Formula & Space group & Case & Method & Magnetic moment per atom [μB per atom] \\
\hline
VSeTe & P-6m2 & -1.2% biaxial strain in the (0001) plane & rev-vdW-DF2 & 0.29 \\
Ti2S3Te & P3m1 & at the lattice parameters of Mo2S3Te & PBE+D3(BJ) & 0.08 \\